DFT results

A substitutional As atom complexed with a substitutional B atom in diamond (C) (lowest-energy configuration for each charge state) was studied in DFT-HSE06, where its relaxation volume (charge 0) equals 12.2 Å³, its slope of the formation energy with tensile biaxial strain in the (001) plane (charge 0) equals -633 meV/%, its slope of the formation energy with tensile strain under uniaxial stress along [110] (charge 0, minimum over orientations) equals -315 meV/% and its slope of the formation energy with tensile strain under uniaxial stress along [110] (charge 0, maximum over orientations) equals -312 meV/%.
Within r²SCAN ΔSCF on r²SCAN+rVV10 geometries, a C atom (bonded to H and 2 C; one of 2 alike) of intact adsorbed benzotriazole on clean Si(100)-p(2×2) surface with asymmetric dimers (surface concentration Γ = 0.85 nm⁻²) (remark: its lab check passed, but had no case like this; less sure, as electrons probably drifted into a level that the hole pulls down) is found to have a core-level C 1s binding energy (from the vacuum level of the adsorbate-free surface, calibrated to one measured line) of 290.17 eV.
gaseous MoMe2 (name: dimethylmolybdenum) was studied in CCSD(T)//ωB97X-D3(BJ) (remark: not checked against measurements), where its vertical ionization energy equals 7.55 eV, its adiabatic ionization energy equals 7.49 eV and its vertical electron affinity equals 0.47 eV.
AlN (wurtzite), Hf content 6.25% of cation sites, compensating cation vacancies 2.08% of cation sites (zero external stress, single Al<sub>44</sub>Hf<sub>3</sub>N<sub>48</sub> SQS cell, concerted ferroelectric switching via layered hexagonal geometry) was studied in DFT-PBEsol (remark: the same calculation in r2SCAN+rVV10 missed its lab check; real films switch at far lower fields), where its intrinsic coercive field from the path's steepest slope (forward) equals 20.0 MV/cm and its intrinsic coercive field from the path's steepest slope (backward) equals 20.0 MV/cm.
Within r²SCAN+rVV10, lone bismuth adatom on suspended monolayer 1H-WS<sub>2</sub> with a tungsten monovacancy (at the global energy minimum) is found to have a distance from the sheet's mid-plane of 0.00 Å, a Bader charge of Bi of 1.28 e, a Hirshfeld moment of Bi of 0.03 μB, a net spin moment of 1 μB, a shortest Bi-S distance of 2.63 Å and a shortest Bi-W distance of 3.21 Å.
Within B2GP-PLYP-D3(BJ)//ωB97X-D3(BJ), gaseous Mg(NMe2) (name: (dimethylamido)magnesium) (remark: not checked against measurements) is found to have a vertical ionization energy of 7.07 eV, a vertical electron affinity of 0.98 eV, an adiabatic electron affinity of 1.08 eV and an anion vertical detachment energy of 1.11 eV.
The band of the antisymmetric deformation of CH3 bonded to N (the lower in wavenumber of 2 such; one mode per cell) at the reacting site after the step Hf(NEtMe)4 → Hf(NEtMe)3* + NEtMe* on bare (0001) facet of β-phase Si<sub>3</sub>N<sub>4</sub> (A<sub>cell</sub> = 1.5 nm²) was studied in r²SCAN+rVV10 (remark: such values missed their lab check in r2SCAN+rVV10; the product may have lower forms), where its harmonic wavenumber equals 1408 cm-1 and its harmonic wavenumber with D in place of H equals 1013 cm-1.
rock salt AlN with Sc on 25% of the cation sites (stress-free, one quasi-random Al36Sc12N48 cell) was studied in DFT-r2SCAN (remark: the same calculation in r2SCAN+rVV10 missed its lab check), where its energy relative to the wurtzite phase equals 136.2 meV per formula unit.